DFT results

Task: estimate the RPA+ on HSE06's orbitals result for interstitial titanium diffusion in zincblende zinc monoselenide (charge state +1, unpaired electrons: 3) (remark: The search reached its limit of time before it had tried every likely hop, so a lower path is likelier than usual; If the spin changes on the way, to 1 unpaired electrons, the barrier in r2SCAN could be as low as 1.28 eV; In earlier runs, with structures that HSE06 relaxed itself, its barrier was 1.68 eV, so r2SCAN's may not suit this or the later methods; this method missed its lab check).
Answer: migration energy for three-dimensional diffusion 1.47 eV

Q: What does HSE06 give for boron at the carbon position paired with phosphorus at the silicon position in 4H-carborundum?
A: The binding energy of the complex (Fermi energy at the valence band edge, positive means attraction) is 0.63 eV, the binding energy of the complex (Fermi energy at mid-gap, positive means attraction) is 1.21 eV, the binding energy of the complex (Fermi energy at the conduction band edge, positive means attraction) is 1.21 eV and the binding energy of the complex (neutral defects, positive means attraction) is 3.76 eV.

Q: What does RPA+ on HSE06's orbitals give for the chlorine–vacancy pair moving on the selenium sublattice in bulk 2H-tungsten(IV) selenide (charge state +1) (remark: The program warned of gap_may_close; this method missed its lab check)?
A: The migration energy within the (0 0 1) plane is 3.11 eV.

Task: estimate the r²SCAN result for oxygen at the nitrogen position paired with an interstitial fluorine atom in wurtzite gallium mononitride in P63mc (remark: F_i can rearrange into a lower defect).
Answer: binding energy of the complex ((O_N–F_i)^{0} formed from O_N^{+} + F_i^{-}, positive means attraction) 0.95 eV

Task: estimate the r2SCAN with HSE06 band edges result for oxygen at the arsenic position in VRuAs (vanadium ruthenium arsenide) in F-43m (at the chemical potential limit most favorable to the defect).
Answer: formation energy at the VBM for charge state +1 5.02 eV, formation energy at the VBM for charge state 0 5.34 eV and formation energy at the VBM for charge state -1 5.86 eV

Task: estimate the r2SCAN+rVV10 result for the (100) facet of Sc2GeTe4 in C2/m (terminated by half a plane of Ge over Te).
Answer: surface formation energy 0.24 J/m^2

Task: estimate the DD-RSH-CAM result for a vacant phosphorus site in IrPS in P213.
Answer: transition level ε(0/+) measured from the VBM 1.09 eV, transition level ε(0/+) measured down from the CBM 1.44 eV, transition level ε(-/0) measured from the VBM 1.52 eV, transition level ε(-/0) measured down from the CBM 1.00 eV, transition level ε(2-/-) measured from the VBM 1.92 eV and transition level ε(2-/-) measured down from the CBM 0.61 eV

Task: estimate the r2SCAN+U result for the (110) facet of Cr(BF4)2 in C2/c (terminated by F over 3 F).
Answer: surface formation energy 0.21 J/m^2

Task: estimate the r2SCAN+U result for the (0001) facet of CoPtF6 (cobalt platinum fluoride) in R-3 (terminated by half a plane of Co over 3 F, from the bulk band edges).
Answer: ionisation energy 9.38 eV

Q: What does r²SCAN give for the (101) surface of Cs2WO4 in Pnma (ending in 2 O over Cs, from the bulk band edges)?
A: The electron affinity is 0.71 eV.

Task: estimate the DD-RSH-CAM result for an oxygen-on-tellurium antisite defect in Ba2OTe in P4/nmm.
Answer: transition level ε(0/+) measured from the VBM 0.95 eV and transition level ε(0/+) measured down from the CBM 2.25 eV

Q: What does r²SCAN give for the (101) surface of Ag2HgGeS4 in I-42m (ending in half a plane of Hg over S, from the bulk band edges)?
A: The electron affinity is 5.01 eV.